LaSiBO5 in Pc, No. 7 by DFT-HSE06 -> formation energy from the elements -3.02 eV/atom
Zn4In15GaO4N16 in P1, No. 1 by r2SCAN+rVV10 -> V/N 14.5 Å3/atom
Cs2HfF6 in P-3m1, No. 164 by HSE06, on the structure from r2SCAN0, of the electrons alone, at long wavelengths -> index of refraction calculated with HSE06 1.477, HSE06 birefringence 0.022
CuAlGe2N4 in Pc, No. 7 by r2SCAN+rVV10 -> magnetic moment per atom 0.00 Bohr magnetons per atom
Be2AsN3 in Imm2, temperature: 300 by Boltzmann equation in r2SCAN -> r2SCAN direction-averaged lattice thermal conductivity κL at 300 K 124.0 W/mK, lattice contribution to the thermal conductivity along the least conducting axis at 300 K, calculated by solving the BTE with the r²SCAN functional 85.96 W/mK, lattice thermal conductivity anisotropy ratio κ_max/κ_min at 300 K (BTE, r2SCAN) 2.29, r2SCAN BTE mode-averaged phonon linewidth normalized by frequency at 300 K 0.22 %, r2SCAN BTE coherent share of κ_lat at 300 K 0.10 %
Ti6W3Hg in R3m by r2SCAN+rVV10 -> formation energy from the elements 0.04 eV/atom
In2Ta4MoSe10 in P-3m1, No. 164 by r2SCAN+rVV10, harmonic -> lowest zone-centre optical mode frequency calculated with r2SCAN (negative if imaginary) 4 cm^-1, r2SCAN maximum zone-center phonon frequency without the nonanalytic correction 290 cm^-1, r2SCAN minimum phonon frequency ω_min over cell-doubling modes (< 0 if imaginary) -287 cm^-1, largest imaginary phonon frequency from dispersion-corrected r2SCAN (given as negative, 0 if none) -287 cm^-1, maximum phonon wavenumber at the r2SCAN level 290 cm^-1
KCu3S2 in R-3m, No. 166 by r2SCAN+rVV10 -> modulus of rigidity (G) 13 GPa, elastic modulus 33 GPa